Simulation summary

[AM05] Ba2SrPbTe2S2 (P2/m) (remark: doubtful: it includes the strain energy of another functional's geometry): energy of mixing from Ba2SrPbTe4 and Ba2SrPbS4 in the P2/m structure = 74.23 meV/atom
[HSE06] Sr2TiSnO6 (#87): calculated smallest direct gap = 4.808 eV
[PBEsol] CsScS2 (#194): lowest optical phonon at the zone centre (negative if imaginary) = 50.47 cm⁻¹
[HSE12] LaCoNiP2 (I-4m2) (remark: doubtful: it relaxed to a cell whose proportions differ from the given one's by over 8%): calculated band gap = 0.00 eV
[OFR2] Hf3Fe2Ni (#123): volume = 15.1 Å³/atom
[PBEsol] GdSc4 (#139) (remark: not the ground state): net magnetic moment = 1.41 μB/atom
[PET-MAD-S 1.6 (machine-learned potential)] HfZrVN3 (#187): shear modulus (Hill average) = 177.6 GPa, Young's modulus (Hill average) = 436.1 GPa, elastic constant C11 = 514.2 GPa, elastic constant C12 = 153.1 GPa, elastic constant C13 = 115.2 GPa, elastic constant C33 = 608.8 GPa
[HSE06] Y3AgAuIn (#139): formation energy = -0.64 eV/atom
[PET-OMat-S (machine-learned potential)] Mg2CuAu4 (#139): shear modulus (Hill average) = 25.35 GPa, Young's modulus (Hill average) = 69.75 GPa, elastic constant C11 = 126.9 GPa, elastic constant C12 = 78.26 GPa, elastic constant C13 = 84.19 GPa, elastic constant C33 = 101.3 GPa
[MS-B86bl] In3Sn (Pm-3m): formation energy = 0.00 eV/atom
[GFN1-xTB (tight binding)] ordered In0.2Ga0.4Al0.4P (#119): volume = 22.7 Å³/atom
[PBEsol+DMFT] TiMoSi2 (#25): largest lasting moment of a d shell in the paramagnet = 0.083 μB, largest instantaneous moment of a d shell = 1.725 μB, mass enhancement of the quasiparticles = 1.104
[HSE06] Ni4MgSb (#12) (remark: without LO-TO splitting): highest zone-center phonon frequency = 343 cm-1
[r2SCAN+D3(BJ)] Bi2S2Te (C2/m), +0.75% uniaxial strain along [100]: calculated band gap = 1.37 eV
[PBEsol+DMFT] TiSnS4 (#156), (0001) plane strained biaxially by -2%: largest lasting moment of a d shell in the paramagnet = 0.045 μB, largest instantaneous moment of a d shell = 1.431 μB
[BLYP] B2Al3N3P2 (#160) (remark: doubtful: it includes the strain energy of another functional's geometry): formation energy = -0.55 eV/atom